Calculated properties

r2SCAN run on amorphous In2O3, 12 non-hydroxyl O atoms (those within 4 Å of the defect) at interstitial H (charge -1; as a hydroxyl; nearest metals In at 2.6 Å, In at 2.7 Å, In at 2.7 Å, In at 2.9 Å and In at 2.9 Å) (remark: not checked against measurements; a learned potential made the glass; metals trap two of the electrons, and in HSE06 such forms are almost never as stable as charge +1; includes a lasting rearrangement of the glass; without the cell's charged background, about 0.2 eV higher per unit of positive charge) finished: mean initial-state O 1s binding-energy shift (relative to the same atoms without the defect) = -0.18 eV
r2SCAN run on amorphous In-Zn oxide (In:Zn = 1:1), 17 O atoms (those within 4 Å of the defect) at an O vacancy holding two H (charge 0; as two H on metals; the missing O was bonded to 3 In; nearest metals In at 1.9 Å, In at 2.3 Å, In at 2.4 Å, Zn at 3.2 Å and Zn at 3.3 Å) (remark: not checked against measurements; a learned potential made the glass; includes a lasting rearrangement of the glass) finished: mean initial-state O 1s binding-energy shift (relative to the same atoms without the defect) = -0.16 eV
r2SCAN run on amorphous In-Ga-Zn-O (In:Ga:Zn = 1:2:1), 15 O atoms (those within 4 Å of the defect) at an O vacancy holding one H (charge -1; as H on metal; the missing O was bonded to 1 In, 1 Ga and 1 Zn; nearest metals Ga at 1.6 Å, Zn at 1.7 Å, In at 2.5 Å, Zn at 3.2 Å and Ga at 3.2 Å) (remark: not checked against measurements; a learned potential made the glass; metals trap two of the electrons, and in HSE06 such forms are almost never as stable as charge +1; without the cell's charged background, about 0.2 eV higher per unit of positive charge) finished: mean initial-state O 1s binding-energy shift (relative to the same atoms without the defect) = -0.26 eV
r2SCAN run on a-In-Ga-O (cation ratio In:Ga = 2:1), 20 O atoms (those within 4 Å of the defect) at an O vacancy with one H 2.6 Å away (charge -1; as H on metal; the missing O was bonded to 2 In and 1 Ga; the metals nearest to the vacant site are In at 1.4 Å, In at 1.9 Å, Ga at 2.2 Å, In at 3.4 Å and In at 3.4 Å) (remark: not checked against measurements; a learned potential made the glass; metals trap two of the electrons, and in HSE06 such forms are almost never as stable as charge +1; without the cell's charged background, about 0.2 eV higher per unit of positive charge) finished: mean initial-state O 1s binding-energy shift (relative to the same atoms without the defect) = -0.01 eV
r2SCAN run on amorphous In-Ga-Zn-O (In:Ga:Zn = 10:1:1), 12 O atoms (those within 4 Å of the defect) at an O vacancy (charge 0; the missing O was bonded to 2 Ga and 1 Zn; nearest metals Ga at 1.5 Å, Ga at 1.7 Å, Zn at 2.1 Å, Ga at 3.2 Å and In at 3.5 Å) (remark: not checked against measurements; a learned potential made the glass; it may ionize in a larger cell) finished: mean initial-state O 1s binding-energy shift (relative to the same atoms without the defect) = -0.04 eV
r2SCAN run on a-In-Zn-O (cation ratio In:Zn = 5:1), 9 O atoms (those within 4 Å of the defect) at an O vacancy (charge 0; the missing O was bonded to 3 In and 1 Zn; nearest metals In at 2.1 Å, Zn at 2.1 Å, In at 2.1 Å, In at 2.4 Å and In at 3.8 Å) (remark: not checked against measurements; a learned potential made the glass; it may ionize in a larger cell) finished: mean initial-state O 1s binding-energy shift (relative to the same atoms without the defect) = 0.22 eV
r2SCAN run on a-Ga-Zn-O (cation ratio Ga:Zn = 1:2), 10 O atoms (those within 4 Å of the defect) at an O vacancy (charge 0; the missing O was bonded to 3 Ga; nearest metals Ga at 1.4 Å, Ga at 1.7 Å, Ga at 2.4 Å, Zn at 3.4 Å and Zn at 3.7 Å) (remark: not checked against measurements; a learned potential made the glass; includes a lasting rearrangement of the glass) finished: mean initial-state O 1s binding-energy shift (relative to the same atoms without the defect) = -0.15 eV
r2SCAN run on a-Ga-Zn-O (cation ratio Ga:Zn = 1:5), 10 O atoms (those within 4 Å of the defect) at an O vacancy holding one H (charge +1; as H on metal; the missing O was bonded to 2 Ga and 1 Zn; nearest metals Ga at 1.7 Å, Zn at 2.0 Å, Ga at 2.9 Å, Zn at 3.1 Å and Ga at 3.4 Å) (remark: not checked against measurements; a learned potential made the glass; without the cell's charged background, about 0.2 eV higher per unit of positive charge) finished: mean initial-state O 1s binding-energy shift (relative to the same atoms without the defect) = 0.22 eV
r2SCAN run on amorphous In-Ga-Zn-O (In:Ga:Zn = 1:4:1), 15 non-hydroxyl O atoms (those within 4 Å of the defect) at interstitial H (charge +1; as a hydroxyl; nearest metals Ga at 2.3 Å, Zn at 2.3 Å, Ga at 2.4 Å, Ga at 2.5 Å and In at 2.8 Å) (remark: not checked against measurements; a learned potential made the glass; without the cell's charged background, about 0.2 eV higher per unit of positive charge) finished: mean initial-state O 1s binding-energy shift (relative to the same atoms without the defect) = 0.21 eV
r2SCAN run on amorphous In-Ga-Zn-O (In:Ga:Zn = 2:1:3), 10 non-hydroxyl O atoms (those within 4 Å of the defect) at interstitial H (charge -1; as a hydroxyl; nearest metals Zn at 2.3 Å, Zn at 2.4 Å, Ga at 2.7 Å, Zn at 2.9 Å and Ga at 3.0 Å) (remark: not checked against measurements; a learned potential made the glass; it may ionize in a larger cell; metals trap two of the electrons, and in HSE06 such forms are almost never as stable as charge +1; without the cell's charged background, about 0.2 eV higher per unit of positive charge) finished: mean initial-state O 1s binding-energy shift (relative to the same atoms without the defect) = -0.15 eV
r2SCAN run on amorphous In-Ga oxide (In:Ga = 1:1), 13 O atoms (those within 4 Å of the defect) at an O vacancy holding one H (charge -1; as H on metal; the missing O was bonded to 2 In and 2 Ga; nearest metals Ga at 1.9 Å, In at 2.1 Å, In at 2.2 Å, Ga at 2.3 Å and Ga at 3.6 Å) (remark: not checked against measurements; a learned potential made the glass; metals trap two of the electrons, and in HSE06 such forms are almost never as stable as charge +1; without the cell's charged background, about 0.2 eV higher per unit of positive charge) finished: mean initial-state O 1s binding-energy shift (relative to the same atoms without the defect) = -0.02 eV
r2SCAN run on amorphous In-Ga-Zn oxide (In:Ga:Zn = 3:1:1), 19 O atoms (those within 4 Å of the defect) at an O vacancy with one H 2.9 Å away (charge -1; as H on metal; the missing O was bonded to 2 In, 1 Ga and 1 Zn; the metals nearest to the vacant site are In at 1.4 Å, Ga at 1.7 Å, In at 2.5 Å, Zn at 2.5 Å and In at 3.6 Å) (remark: not checked against measurements; a learned potential made the glass; metals trap two of the electrons, and in HSE06 such forms are almost never as stable as charge +1; without the cell's charged background, about 0.2 eV higher per unit of positive charge) finished: mean initial-state O 1s binding-energy shift (relative to the same atoms without the defect) = -0.02 eV
r2SCAN run on amorphous In-Ga-Zn-O (In:Ga:Zn = 2:3:1), 12 O atoms (those within 4 Å of the defect) at an O vacancy (charge +2; the missing O was bonded to 2 In and 2 Ga; nearest metals Ga at 2.4 Å, In at 2.5 Å, Ga at 2.6 Å, In at 2.9 Å and In at 3.6 Å) (remark: not checked against measurements; a learned potential made the glass; without the cell's charged background, about 0.2 eV higher per unit of positive charge) finished: mean initial-state O 1s binding-energy shift (relative to the same atoms without the defect) = 0.39 eV
r2SCAN run on amorphous In-Ga-Zn-O (In:Ga:Zn = 5:1:6), 20 non-hydroxyl O atoms (those within 4 Å of the defect) at an O vacancy holding two H (charge +2; as one H on metal and a hydroxyl; the missing O was bonded to 4 Zn; nearest metals Zn at 1.9 Å, Zn at 1.9 Å, Zn at 2.0 Å, Zn at 2.0 Å and Ga at 3.6 Å) (remark: not checked against measurements; a learned potential made the glass; without the cell's charged background, about 0.2 eV higher per unit of positive charge) finished: mean initial-state O 1s binding-energy shift (relative to the same atoms without the defect) = 0.14 eV
r2SCAN run on a-In-Ga-O (cation ratio In:Ga = 3:1), 10 O atoms (those within 4 Å of the defect) at interstitial H (charge -1; as H on metal; nearest metals In at 2.0 Å, In at 2.1 Å, In at 2.1 Å, In at 2.4 Å and In at 4.0 Å) (remark: not checked against measurements; a learned potential made the glass; usually not the lowest form at this charge; without the cell's charged background, about 0.2 eV higher per unit of positive charge) finished: mean initial-state O 1s binding-energy shift (relative to the same atoms without the defect) = -0.16 eV
r2SCAN run on a-Ga-Zn-O (cation ratio Ga:Zn = 5:1), 11 O atoms (those within 4 Å of the defect) at an O vacancy (charge +2; the missing O was bonded to 2 Ga and 1 Zn; nearest metals Ga at 1.6 Å, Ga at 2.4 Å, Zn at 2.8 Å, Ga at 3.4 Å and Ga at 3.6 Å) (remark: not checked against measurements; a learned potential made the glass; without the cell's charged background, about 0.2 eV higher per unit of positive charge) finished: mean initial-state O 1s binding-energy shift (relative to the same atoms without the defect) = 0.17 eV